compound, case, method, remark, "adsorption energy, defined as E(adsorbate/surface) − E(surface) − E(free adsorbate) [eV]"
ReF6 adsorbed on hydroxylated α-cristobalite SiO2(101) with 4.9 single Si–OH groups per nm², "intact molecule, surface coverage 0.61 nm^-2", HSE06-D3//r2SCAN+rVV10, the same calculation in r2SCAN+rVV10 missed its lab check, -0.36